Simulation summary

With DFT-LDA, we obtain for MnFe2Rh (I4/mmm) a magnetic moment of 0.35 μB per atom.
Calculations on CrPd2 (Fmmm) with HSE06 hybrid DFT yield a magnetic moment of 0.00 μB per atom.
Calculations on LaFeF6 (Fm-3m) (ε_biax = -1.6% in the (110) plane) with SCAN yield a magnetic moment of 0.62 μB per atom.
With HSE06 hybrid DFT, we obtain for Zr2VGa3 (R-3m) a magnetic moment of 0.29 μB per atom.
With r²SCAN+rVV10, we obtain for CoP2O6 (cobalt(II) metaphosphate) (P-31m) (fixed CoAs2O6 cell) a magnetic moment of 0.33 μB per atom.
With HSE06 hybrid DFT, we obtain for Rb2MnCl4 (dirubidium manganese tetrachloride) (I4/mmm) a magnetic moment of 0.00 μB per atom.
With GGA-PBEsol, we obtain for stannite copper manganese tin selenide (I-42m) (ε_biax = -1% in the (001) plane) a magnetic moment of 0.59 μB per atom.
Calculations on CdGdNiGe2 (F222) with r2SCAN meta-GGA yield a magnetic moment of 1.41 μB per atom.
Calculations on TiCo4Ag3 (I4/mmm) with optB88-vdW+SOC yield a magnetic moment of 0.57 μB per atom.
With DFT-LDA, we obtain for VCu3 (I4/mmm) (on the lattice of VNi3) a magnetic moment of 0.00 μB per atom.
Calculations on Y3NiLi2Al3 (P-62m) with HSEsol yield a magnetic moment of 0.17 μB per atom.
With GGA-PBEsol, we obtain for Cr2WNi9 (P-3m1) a magnetic moment of 0.52 μB per atom.
Calculations on Ag3RhCu6 (Pm) with DFT-LDA yield a magnetic moment of 0.00 μB per atom.
Calculations on Mg2Mn2SeTe3 (P-4m2) with HLE16 (remark: not the ground state) yield a magnetic moment of 1.25 μB per atom.
With GGA-PBEsol, we obtain for ErNbAl4 (F-43m) a magnetic moment of 0.46 μB per atom.
Calculations on Re3S3SeTe2 (Cm) with TASK yield a magnetic moment of 0.11 μB per atom.
Calculations on Mg2Mn3O8 (P63mc) with r2SCAN meta-GGA yield a magnetic moment of 0.69 μB per atom.
Calculations on TaMoS3Te (P3m1) (+2% (0001) biaxial strain, out-of-plane dimension fixed) with rVV10 (remark: doubtful: two programs disagree under rVV10) yield a magnetic moment of 0.10 μB per atom.
With GGA-PBEsol, we obtain for L12 Mn3Pt (Pm-3m) ([110] axis strained uniaxially by -1.2%) (remark: doubtful) a magnetic moment of 0.27 μB per atom.
With PBEsol+U, we obtain for Ni2VPO7 (Cm) a magnetic moment of 0.36 μB per atom.
Calculations on HgMn3S2Te2 (R3m) with DFT-LDA (remark: not the ground state) yield a magnetic moment of 1.82 μB per atom.
Calculations on Sn2CuO2Cl2 (C2/m) with HISS yield a magnetic moment of 0.14 μB per atom.
With OFR2, we obtain for Ba3FeBi2O9 (P-3m1) (under 1.5 GPa) a magnetic moment of 0.28 μB per atom.
Calculations on Mg2Co3Ga (R-3m) (+2% (0001) biaxial strain, out-of-plane dimension fixed) with PBEsol+SOC yield a magnetic moment of 0.63 μB per atom.